Computed values

formula, space group, case, theory, remark, magnetic moment [μB per atom]
rhombohedral Hf2CrMn3, "R-3m, rhombohedral", uniaxially strained by -0.75% along [1-100], r2SCAN meta-GGA, doubtful, 0.58
cubic FeRhCoSi, "F-43m, cubic", uniaxially strained by +1% along [001], DFT (PBEsol), -, 1.18
monoclinic Rh4Co, "C2/m, monoclinic", -, HSE06 hybrid DFT, -, 0.54
GdTlS2, R-3m, -, B1WC, -, 1.75
tetragonal SrLaNi2N2, "P-4m2, tetragonal", -, r2SCAN meta-GGA, -, 0.17
trigonal MnSeF, "P3m1, trigonal", shear strain of +0.75% between the [11-20] and [1-100] directions, HSE06 hybrid DFT, -, 1.33
rhombohedral ordered Ti0.2Hf0.8, "R-3m, rhombohedral", -, TASK, -, 0.87
TiIrCoAl, F-43m, -, WC, -, 0.25
cubic Ca2ScRuO6, "Fm-3m, cubic", -, WC, not the ground state, 0.21
orthorhombic Mn3Ni2, "Immm, orthorhombic", -, DFT (PBEsol), doubtful, 0.17
Na2LiMoF6, Fm-3m, -, r2SCAN+D3(BJ), -, 0.30
cubic TiAu3, "Pm-3m, cubic", -, DFT (PBEsol), -, 0.43
MnNi5, P2/m, -, PBEsol+SOC, -, 1.00
tetragonal MnHg3Se4, "P-42m, tetragonal", -, AM05+U+SOC, -, 0.00
tetragonal EuBi2O4I, "P4/mmm, tetragonal", -, DFT (PBEsol), -, 0.75
monoclinic HfVI6, "C2/m, monoclinic", +1.5% (0001) biaxial strain, DFT-LDA, -, 0.00
tetragonal Y2MoO2, "I4/mmm, tetragonal", -, HSE06 hybrid DFT, not the ground state, 0.80
monoclinic Cu2CrGaO4, "C2/m, monoclinic", -, AM05, -, 0.00
hexagonal gadolinium oxysulfide, "P-3m1, trigonal", -, PBEsol+U, -, 2.80
cubic manganese aluminum (MnAl), "Pm-3m, cubic", -0.8% (110) biaxial strain, optPBE-vdW, -, 0.92
tetragonal MnZnSi, "I4/mmm, tetragonal", -, HSE12s, doubtful, 1.45
monoclinic NaAgFeBr4, "P2/m, monoclinic", -, HSE06 hybrid DFT, -, 0.57
tetragonal PdNi2Al, "P4/mmm, tetragonal", -, rSCAN, -, 0.20
cubic HfFe5, "F-43m, cubic", "uniaxially strained by +3.6% along [110], zero transverse strain", HSE06 hybrid DFT, -, 2.05